Calculated properties

the (100) HfTi2C surface (space group #65) (11.4 Å film) was studied in r²SCAN+SOC, where its electronic density of states near the Fermi level (within about 0.2 eV) equals 0.938 states/eV per atom. A neutral I vacancy (next to 2 I and 1 Sr) in SrI4 (space group P-1) (30-atom cell) was studied in mTASK, where its total magnetic moment per cell equals 1.006 Bohr magnetons and its maximum local spin moment equals 0.282 Bohr magnetons. Within hybrid DFT (HSE06), TiIrCo (space group #194) is found to have an electronic density of states near the Fermi level (within about 0.4 eV) of 0.370 states/eV per atom. the (110) MgNbOsGa surface (space group #216) (6.6 Å film) was studied in DFT (r2SCAN), where its calculated E_g equals 0.00 eV. Within DFT (r2SCAN), a tin-for-silicon substitution (Sn_Si) (5-fold site) in Sr2Au4ZnSi3 (space group #21) (1 in 9) is found to have a lattice parameter a of 6.277 Å, a lattice parameter b of 6.353 Å, a cell length c of 10.31 Å, an avg. dopant–NN distance (5 neighbors) of 2.806 Å and a volume change per atom of 2.289 %. Neutral carbon in an interstitial position (C_i) in ScCu2Zn10 (space group #2) (26-atom cell, from the pure elements) was studied in DFT-LDA (remark: doubtful: it includes the strain energy of another functional's geometry), where its defect formation enthalpy ΔH_f equals 1.84 eV. Within PET-MAD-S 1.6 (machine-learned potential), the (10-10) Sc2Hf3N4 surface (space group #164) (5.5 Å film) is found to have a surface energy σ of 2.83 J/m^2. Within hybrid DFT (HSE06), the (100) Co2Pt surface (space group #12) (11.6 Å film) is found to have a calculated E_g of 0.00 eV. Within DFT (PBEsol), a sheet of CuF3 is found to have an electron affinity χ of 8.48 eV. the (110) full-Heusler TiMn2Al surface (4.2 Å film) was studied in TM (remark: doubtful), where its magnetic moment equals 1.03 μB per atom. Within hybrid DFT (HSE06), Tl2LiAgIBrCl2 (space group Pmm2) is found to have a cell volume per atom of 30.9 Å³ per atom. Within DFT-LDA, Cr substituting for Sn (site 1 of 2) in TiSn3S8 (space group C2/m) (1 in 6) is found to have a calculated E_LUMO − E_HOMO of 0.000 eV. elemental ruthenium (space group #166) was studied in DFT (r2SCAN), where its electronic density of states near the Fermi level (within about 0.2 eV) equals 0.838 states/eV per atom and its average v_F equals 5.612 10⁵ m/s. Within DFT (r2SCAN), La8Sn5Te (space group #82) is found to have a lattice parameter a of 9.811 Å and a cell length c of 9.810 Å. Within HSE06+D3, a sheet of ZnPS3 (space group R-3) (4 layers) is found to have a mean nearest-neighbour distance of 2.125 Å, an out-of-plane distance between the outermost atoms of 23.04 Å and a mean layer spacing of 6.611 Å. Within vdW-DF-C09, a gallium-for-boron substitution (Ga_B) in ruthenium diboride (space group #59) (12.5% Ga) is found to have an electronic density of states near the Fermi level (within about 0.4 eV) of 0.277 states/eV per atom. Within DFT (PBEsol), ScIn3AlN5 (space group #44) is found to have a cell volume per atom of 14.1 Å³ per atom. the (100) AgCd2GaO4 surface (space group #121) (7.7 Å film) was studied in DFT (PBEsol), where its IP equals 6.79 eV. Experimentally, Bi2Te2Se (R-3m) has a band gap of 0.3 eV (n-type). tetradymite-type Bi2Te2Se (space group R-3m) was studied in r²SCAN0, where its calculated largest eigenvalue gap in the neighborhood of the Fermi level equals 1.571 eV and its calculated E_LUMO − E_HOMO equals 1.571 eV. Within DFT (PBEsol), the (100) Ca3RhCu surface (space group #59) (12.6 Å film) is found to have a surface energy σ of 0.90 J/m^2. the (10-11) Ti7Co6 surface (space group #166) (12.5 Å film) was studied in DFT (PBEsol), where its electron work function equals 3.91 eV. Ba substituting for La in MgLaRhGe2 (space group I-4m2) (1 in 5) was studied in MACE-MPA-0 (machine-learned potential), where its substitution energy E_sub equals 1.46 eV. Within DFT (r2SCAN), a lithium-for-magnesium substitution (Li_Mg) in MgZnGaAl2 (space group #107) (1 in 5) is found to have a lattice parameter a of 3.985 Å, a cell length c of 11.33 Å, an avg. dopant–NN distance (16 neighbors) of 3.265 Å and a volume change per atom of 0.037 %. Within DFT (r2SCAN), the (111) L12 TaRh3 surface (space group #221) (11.1 Å film) is found to have an electronic density of states near the Fermi level (within about 0.2 eV) of 0.792 states/eV per atom.